Computed values

| formula | space group | system | method | remark | surface energy [J/m2] |
|---|---|---|---|---|---|
| TaNb2C2 | R-3m | (01-15) surface | r2SCAN | - | 2.1 |
| (110)-oriented Ru<sub>2</sub>VIn surface | Fm-3m | - | r2SCAN+rVV10 | - | 2.4 |
| (3-11)-oriented Zn<sub>12</sub>Sn<sub>5</sub>Si<sub>7</sub>N<sub>24</sub> surface | P1 | - | r2SCAN | may be polar | 1.9 |
| Zr₂Fe₂GeSi | P6̄ | (101̄0) surface | r2SCAN | - | 2.2 |
| (011)-oriented Ni<sub>13</sub>Pd<sub>4</sub>PtIn<sub>6</sub>N<sub>4</sub> surface | Pmm2 | spin-paired calculation | r2SCAN | - | 1.4 |
| (021)-oriented MgUHf<sub>22</sub>O<sub>24</sub>N<sub>16</sub> surface | P1 | - | r2SCAN | may be polar | 1.3 |
| K2Ag | P63/mmc | (21-30) surface | r2SCAN+rVV10 | - | 0.1 |
| (100)-oriented CdZn(NH<sub>2</sub>)F<sub>3</sub> surface | P2<sub>1</sub> | - | r2SCAN | - | 0.5 |
| (101)-oriented TaCo<sub>4</sub>Al<sub>3</sub> surface | I4/mmm | - | r2SCAN | - | 2.7 |
| La2O | P4/mmm | (110) surface | r2SCAN | - | 0.7 |
| (010)-oriented YAu<sub>3</sub> surface | Cmcm | - | r2SCAN | - | 1.0 |
| (012)-oriented TiCoCu<sub>2</sub> surface | Pmmn | - | r2SCAN | - | 2.1 |
| (100)-oriented Au<sub>5</sub>Al<sub>6</sub>O<sub>12</sub> surface | Amm2 | - | r2SCAN | - | 1.0 |
| (010)-oriented Sr<sub>2</sub>Ag<sub>5</sub>Sn<sub>3</sub> surface | Ibam | - | r2SCAN | - | 0.7 |
| (310)-oriented Li<sub>3</sub>TaSe<sub>4</sub> surface | P-43m | - | r2SCAN+rVV10 | perhaps lowered by a distortion | 0.3 |
| (311)-oriented Bi<sub>2</sub>MgTe<sub>4</sub> surface | Fd-3m | - | r2SCAN+rVV10 | - | 0.4 |